Calculated properties

paradamite (Zn₂(AsO₄)(OH)) by r²SCAN => density 4.59 g/cm³, energy above competing phases -16 meV/atom, cohesive energy 3.97 eV/atom [observed: density 4.67 g/cm³ (paradamite, X-ray density from cell)]
Sc2RuCl in P4/mmm by a learned potential, on a structure that the potential relaxed and DFT didn't => volume by a learned potential, on a structure that it relaxed and DFT didn't 18.74 Å³ per atom, formation energy by a learned potential, on a structure that it relaxed and DFT didn't -0.939 eV per atom, energy above rivals by a learned potential, on a structure that it relaxed and DFT didn't 226 meV per atom
Na₂Li₂Sr₂CaSi₂N₆(010) surface in Cm by r²SCAN => surface energy 0.69 J/m²
GaTe in R-3m by r²SCAN+rVV10 => energy of formation -0.41 eV per atom [observed: GaTe (C2/m): formation enthalpy -78.8 kJ/mol (298 K, calorimetry)]
CoAlO₃ in P6₃/mmc, ISPIN = 1 by r²SCAN => energy of formation -2.25 eV per atom
Hf3Be5Tl in R-3m, (0001) surface by r²SCAN+rVV10 => surface energy 0.82 J/m²
Li₂CdSiSe₄ in P-42₁m by r²SCAN's harmonic phonons => zero-point shift of the gap at a fixed lattice, with r2SCAN's phonons -169 meV, shift of the gap at 300 K at a fixed lattice, with r2SCAN's phonons -361 meV
Na2LuBiTe4 in P2/m by r²SCAN+rVV10 => density 6.25 g/cm³, energy above competing phases 6 meV/atom, cohesive energy 3.49 eV/atom
Fe₂Mo₃O₁₂ in Pbcn by r²SCANh => largest atomic moment 4.01 μB, magnetisation 0.00 T [observed: Fe2Mo3O12 (P21/c): ordered moment 4.34 μB (for Fe, neutron diffraction)]
LiMg₇Hg₇TcSe₈S₈ in Pm by r²SCAN+rVV10 => net moment 0.00 μB per atom
ZnBe2Te3 in Cc by r²SCANh => theoretical band gap 2.88 eV
CaBeSi₂C₃ in P6₃/mmc by r²SCAN => energy of formation -0.17 eV per atom
Ti₂WO₇ in P2₁/m by r²SCAN+rVV10 => volume 12.2 Å³ per atom
GaAsO₄ in P2/c by r²SCAN+rVV10 => mean electron mass 0.26 electron masses
Ag₂PbZnS₄ in I-4 by r²SCAN+rVV10 => bulk modulus 60 GPa
Mn₂O₃ in R-3 by r²SCAN+U => energy of formation -1.99 eV per atom [observed: Mn2O3 (cubic, Ia-3): formation enthalpy -958 kJ/mol (298 K)]
Mg₂NiRhAs₂ in P-4m2 by r²SCAN => volume 16.6 Å³ per atom
Ta₂CSeS in P321 by HSE06 => theoretical band gap 0.13 eV
CuCr₂O₇(110) surface in C2/c by r²SCAN+U+rVV10 => surface energy 0.36 J/m²
Rb₃BO₃ in Cmcm by r²SCAN => energy of formation -2.04 eV per atom
Ca₁₅Sc(BO₃)(SeO₃)₁₅ in P1 by r²SCANh => theoretical band gap 4.84 eV
BaCuSeF in P4/nmm by r²SCAN => density 6.07 g/cm³, energy above competing phases -26 meV/atom, cohesive energy 4.59 eV/atom
W₇ReSi₄(001) surface in P4/mmm, slab: large by r²SCAN => adsorption energy of H2O by r2SCAN -0.92 eV, adsorption energy of NH3 by r2SCAN -1.53 eV, adsorption energy of H2O less that of NH3 by r2SCAN 0.61 eV
Be₂Ga₅P₅Se₂ in Imm2 by HSE06 => theoretical least direct gap 2.34 eV, density 4.13 g/cm³, energy above competing phases 27 meV/atom